Computed values

## trigonal Cu₂HfP₂ (space group P-3m1)
HSE06 results
volume: 15.4 Å³ per atom

## MoCo3 (space group I4/mmm)
r2SCAN results
net moment: 0.57 μB per atom

## trigonal MgYAlPb₂ (space group P3m1)
LDA results
computed band gap: 0.00 eV

## monoclinic ordered Ba₂Sn₀.₅Si₀.₅S₄ (space group Pm)
r2SCAN results
volume: 28.8 Å³ per atom

## tetragonal V₈Ir (space group I4/mmm)
HSE06 results
computed band gap: 0.00 eV

## CaAg3Al2 (space group Cmmm)
r2SCAN+D3(BJ)-ATM results
volume: 19.2 Å³ per atom

## 4H-Ag (space group P6₃/mmc), [11-20] axis strained uniaxially by +2.4%
TM results
density of states within about 0.2 eV of the Fermi level: 0.277 states/eV per atom
mean Fermi velocity: 13.33 10⁵ m/s
energy relative to the unstrained cell: 3.309 meV/atom
uniaxial stress, positive in tension: 2.384 GPa

## orthorhombic IrPdO₄ (space group Cmmm)
MS2 results
density of states within about 0.2 eV of the Fermi level: 0.328 states/eV per atom
spin polarisation near the Fermi level: -4.07 %
largest spin moment on one atom: 0.589 μB

## SnSi3 (space group R3m), +0.8% biaxial strain in the (0001) plane
SevenNet-l3i5 (machine-learned potential) results
energy relative to the unstrained cell: 1.170 meV/atom
mean in-plane stress, positive in tension: 0.977 GPa

## tetragonal Y₆Pd₂Li₃Ag (space group I4mm)
PBEsol results
volume: 22.9 Å³ per atom

## tetragonal Mg₃Au₂In (space group P4/mmm)
HSE06 results
remark: without LO-TO splitting
top optical phonon: 274 cm⁻¹

## BaSrAs2 (space group P-6m2)
SevenNet-0 (machine-learned potential) results
bulk modulus: 40 GPa